First-principles data

- V2RhNi8 in C2/m: GGA-PBEsol (remark: without LO-TO splitting) maximum zone-center phonon frequency (no LO-TO splitting) 283 cm-1
- HfSeSi in P4/nmm, no. 129, (100)-plane biaxial strain: +2%: LDA (remark: without LO-TO splitting) maximum zone-center phonon frequency (no LO-TO splitting) 329 cm-1